Computed values

vdW-DF-cx predicts that rhombohedral PbSrPBr (R3m) (uniaxial strain ∥ [1$\bar{1}$00]: +1.5%, transverse dimensions constant) has a hole effective mass (harmonic mean over directions) of 0.758 m_0.

DFT-LDA predicts that trigonal TiVSn$_{2}$S$_{8}$ (P$\bar{3}$m1) has a magnetic moment per atom of 0.08 Bohr magnetons per atom.

v2-sregTM predicts that monoclinic MnGeSe$_{4}$ (P2/m) (antiferromagnetic order between adjacent (001) planes) has a theoretical E$_{g}$ of 0.00 eV.

r2SCAN meta-GGA predicts that orthorhombic SiNiGe (Pnma) has a density of 6.169 g cm⁻³, an average nearest-neighbour interatomic distance of 2.346 Å, a cell parameter a of 7.010 Å, a lattice parameter b of 3.874 Å, a c lattice constant of 6.320 Å and an average nearest-neighbor distance at the 9-coordinate Ni site of 2.448 Å.

HISS gives Mn4FePtNi4 (P4mm) (-0.8% biaxial strain in the (001) plane) a mean density of states in a window of roughly ±0.2 eV centred on E$_{F}$ of 0.205 states/eV per atom, a spin polarisation of the electronic states near the Fermi level of 7.44 %, a max. atomic spin moment m$_{s}$ of 4.171 μB, an E(ε) − E(0) of 0.649 meV atom⁻¹ and an average in-plane stress (tensile positive) of -1.147 GPa.

PET-OMat-S (machine-learned potential) predicts that orthorhombic Mg$_{3}$Y$_{2}$Co$_{2}$ (Cmmm) has a bulk modulus of 48 GPa.

r2SCAN meta-GGA gives orthorhombic ordered PbGe$_{0.75}$Sn$_{0.25}$ (Cmm2) (under biaxial strain of +3% in the (100) plane) a mean density of states in a window of roughly ±0.2 eV centred on E$_{F}$ of 0.305 states/eV per atom and an average in-plane stress (tensile positive) of 1.136 GPa.

DFT-LDA gives trigonal Ti$_{3}$Br$_{2}$Cl$_{4}$ (P3m1) (remark: doubtful: it includes the strain energy of another functional's geometry) an E$_{form}$ of -1.86 eV per atom.

r2SCAN-L predicts that rhombohedral Ca$_{2}$Rh$_{3}$Pt (R$\bar{3}$m) (at p = 5 GPa) has a mean density of states in a window of roughly ±0.2 eV centred on E$_{F}$ of 0.763 states/eV per atom.

DFT-LDA predicts that rhombohedral HgSiCl$_{6}$ (R$\bar{3}$) has a m$_{e}$* of 0.47 m_0.

HSE06 hybrid DFT predicts that TiNiCu4Al2 (Pmmm) (+2% biaxial strain in the (010) plane) has a theoretical E$_{g}$ of 0.00 eV.

r2SCAN meta-GGA predicts that orthorhombic SrCa$_{2}$MoN$_{4}$ (Pmn2$_{1}$) (at p = 4 GPa) (remark: doubtful) has a m$_{e}$* of 1.92 m_0.

DFT (PBEsol) gives orthorhombic Mg$_{2}$PtSn (Cmc2$_{1}$) an E$_{form}$ of -0.60 eV per atom.

r2SCAN meta-GGA predicts that LuCr2AlO6 (R3) has a bulk modulus of 215 GPa.

EAM (force field) predicts that L10 NiPt (P4/mmm) (under biaxial strain of +1.2% in the (100) plane) has an E(ε) − E(0) of 2.931 meV atom⁻¹ and an average in-plane stress (tensile positive) of 3.114 GPa.

r2SCAN+D4 gives CsUO3Br (P21/m) (+3% uniaxial strain along [010], other dimensions held) a theoretical E$_{g}$ of 2.08 eV.